1. Ba2Sc2Sb2P (I4/mmm): r2SCAN+rVV10 magnitude of C_Q(Sc) 45.1 MHz, position of the highest-frequency peak in the scandium NQR spectrum 9.60 MHz, V_zz(Sb) -0.96 ×10²¹ V/m², η_Q(Sb) 0.00, magnitude of C_Q(Sb) 12.6 MHz, position of the highest-frequency peak in the antimony NQR spectrum 3.77 MHz
2. BaSr2O3 (Immm): r2SCAN meta-GGA magnitude of C_Q(Sr) 17.5 MHz, position of the highest-frequency peak in the strontium NQR spectrum 2.71 MHz